DFT results

According to RPBE on r2SCAN geometries, Mn dissolved in tungsten carbide (WC) (P-6m2) (rich conditions defined by equilibrium with the elemental solids or by vacancy formation energies falling to zero, other intermetallic or compound phases disregarded) (remark: the same calculation in r2SCAN missed its lab check) has an activation energy for W-vacancy-mediated diffusion at equilibrium under W-rich conditions, referenced to the most stable site of 9.62 eV, an activation energy for C-vacancy-mediated diffusion at equilibrium under W-rich conditions, referenced to the most stable site of 8.56 eV, an activation energy for W-vacancy-mediated diffusion at equilibrium under C-rich conditions, referenced to the most stable site of 9.21 eV and an activation energy for C-vacancy-mediated diffusion at equilibrium under C-rich conditions, referenced to the most stable site of 9.78 eV. At the RPBE level, the substitutionally Ga-doped Σ5 (310)[001] symmetric tilt GB in fcc Ag (1 Ga/(0.27 nm² GB), tension ⊥ GB, T = 0 K, fixed lateral cell, 40-site bicrystal, min. width 4.1 Å, GB–GB distance 13 Å, ε vs. clean bicrystal length, tension > 0) shows a σn at ε = 0% of 0.6 GPa, a σn at ε = 3% of 2.7 GPa, a σn at ε = 6% of 4.3 GPa, a σn at ε = 9% of 5.6 GPa, a σn at ε = 12% of 6.5 GPa and a σn at ε = 12.75% of 6.5 GPa. According to a collision-limit estimate on r2SCAN-D4//PBE0-D3(BJ), the gas-phase reaction BiMe2(OtBu) → BiMe2 + OtBu (remark: not checked against measurements) has an upper-bound log10 k(p→∞) at 200 °C, with k in s⁻¹ of -7.7, an upper-bound log10 k(p→∞) at 300 °C, with k in s⁻¹ of -3.0 and an upper-bound log10 k(p→∞) at 400 °C, with k in s⁻¹ of 0.3. At the HSE06 on r2SCAN+rVV10 geometries level, cubic rocksalt (B1) Zn0.67Mg0.33O doped with gallium on 12.5% of the cation sites, charge-balanced by vacancies on 6.25% of the cation sites (zero external stress, random alloy modelled by one Zn23Mg16Ga6O48 SQS) (remark: not checked against measurements) shows an E_VBM − E_VBM(wurtzite), aligned at the anions of 0.14 eV and a CBM relative to wurtzite CBM (aligned at the anions) of 0.60 eV. According to optB88-vdW//r2SCAN+rVV10, the reaction N-[C2H6ClSi]* + HfCl4 → N-HfCl3* + [C2H6ClSi]Cl at a full inhibitor layer of dichlorodimethylsilane (bound by SiMe2Cl2 + H* → SiC2H6Cl* + HCl; 2.6 per nm²), less one molecule per cell, on amorphous Si3N4, surface groups: 4.3 NH2/nm² + 4.3 NH/nm² (A = 1.16 nm² per cell) (remark: not checked against measurements; its edge-sharing tetrahedra may be unusually reactive; one patch of a glass that a learned potential made; the slab has a lower form) has an overall energy change of reaction from isolated reactants to isolated products of 0.59 eV. At the ωB97M-V//ωB97X-D3(BJ) level, the gas-phase dissociative electron attachment e⁻ + Te(OH)(OEt) → Te(OH) + OEt⁻ (remark: not checked against measurements) shows a minimum energy thermochemically required for the reaction at 0 K of 0.73 eV. At the rev-vdW-DF2//r2SCAN+rVV10 level, the reaction O-SiH2(NHtBu)* + H2O → O-SiH2(OH)* + tBuNH2 (co-reactant's ligand exchange; following O-H* + SiH2(NHtBu)2 → O-SiH2(NHtBu)* + tBuNH2; the grafted Si is bonded to one O of the surface) on α-cristobalite SiO2(101) with single silanols (one OH per surface Si) at 4.9 per nm² (A = 1.63 nm² per surface cell) (remark: not checked against measurements) shows an E_ads before reaction (negative = bound) of -0.72 eV, a reaction energy after desorption of the gaseous product, relative to the separated reactants of -0.31 eV, a pre-desorption reaction energy, from separated reactants to adsorbed products of -1.19 eV and a desorption energy E_des (gaseous product) of 0.89 eV. At the HSE06 level, interstitial W (W(i)) in aluminum antimonide (AlSb) (remark: a lower state may be missing; spin-orbit coupling matters here, and is left out; less sure for a partly filled d or f shell; a charge may not be stable; this method missed its lab check) shows a (2+/+) level relative to the valence band maximum of 0.16 eV and a (2+/+) level's depth below the conduction band minimum of 1.60 eV. At the HSE06-D3//r2SCAN+rVV10 level, H2S adsorbed on Si0.5Ge0.5(100)-(2×1), with one Cl on each dimer atom (coverage 0.82 per nm², intact) (remark: not checked against measurements; one random arrangement of the alloy) shows an Ead (negative values indicate attraction to the surface) of -0.19 eV. According to rev-vdW-DF2, the dissociation of Mo(HN(CH3)2)(NH2)* into Mo(NH2)* and HN(CH3)2* on Mo/N-terminated β-Mo2N(001) (remark: this method missed its lab check) has a forward activation barrier from the adsorbed reactant of 0.68 eV. According to HSE06 on r2SCAN geometries, an extra Al atom in phosphosilicate glass with one P to eight Si (charge +1, Fermi level at mid-gap, mean over cells' lowest sites) (remark: not checked against measurements; the glass is a bond-switching model) has a dissolution energy with respect to a free Al atom of -5.25 eV. At the r2SCAN+rVV10//rev-vdW-DF2 level, solid Al(C2H6Se)Cl3 (C2H6Se has SMILES C[Se]C) (molecular crystal, space group Pbcm, 4 formula units per primitive cell) (remark: the same calculation in rev-vdW-DF2 missed its lab check on differences between like compounds; melting and decomposition are ignored) shows a log₁₀(P_sat/Pa) at 25 °C of -0.2, a log₁₀(P_sat/Pa) at 75 °C of 2.1, a log₁₀(P_sat/Pa) at 125 °C of 3.8 and a T_sub at a vapor pressure of 1 Torr of 349 K. According to PBE0-D3(BJ)/SMD//B3LYP-D4, aqueous Si–O bond cleavage by H2O, assisted by H2SO4, in the low-k organosilicate model cluster Si(CH3)3-OSiH3 (3 more waters included explicitly, 1 mol dm⁻³ etchant with its components already associated, proceeds associatively) (remark: this method missed its lab check; the change with temperature is unreliable) has a log10(k_Eyring/s⁻¹) per bond at 80 °C with 1 mol/L pre-associated etchant of -2.7 and a log10(k_Eyring/s⁻¹) per bond at 160 °C with 1 mol/L pre-associated etchant of -1.4. According to CCSD(T) with measured sublimation enthalpies, the reaction Ru(C6H6)(chd)(g) → Ru(s) + 2 C6H6(g) + H2(g) (chd: 1,3-cyclohexadiene) has an enthalpy change of the reaction at 298 K of -0.82 eV. At the HISS level, V_O with added Cl near the a-HfO2/a-In2O3 interface (within non-crystalline In2O3, 2.4 Å from interface no. 1) (remark: one site in one model; includes a wider rearrangement of the stack; the same calculation in HSE06 missed its lab check) shows a thermodynamic charge-state transition energy (+3/+1) measured from the valence band top of amorphous In2O3 of 1.57 eV. According to PBEsol, wurtzite-structure Al0.67Sc0.33N with 16.7% of its cation sites occupied by La ((0001) film biaxially strained by -1%, one Al24Sc16La8N48 SQS, P reversal in 48 f.u., lowest path found, path unconstrained) (remark: not checked against measurements) has a polarization switching barrier of 33.1 meV per formula unit.